Calculated properties

PBE gives Zn3TeO2 [Cmc21] an enthalpy of formation of -0.98 eV per atom.
SevenNet-l3i5 (machine-learned potential) gives NaAgBi2O6 [R3] (remark: doubtful: the cell and its end members may not have kept one structure) an energy relative to the composition-weighted average of AgBiO3 and NaBiO3 in their R-3 forms of -3.121 meV/atom.
PET-OMat-S (machine-learned potential) predicts that the (100) surface of Ag2NiSn [P4/nmm] (6.3 Å film) has a surface formation energy of 0.85 J m-2.
LDA gives Pt2GeSi [P21/c] (remark: doubtful: it includes the strain energy of another functional's geometry) an enthalpy of formation of -0.61 eV per atom.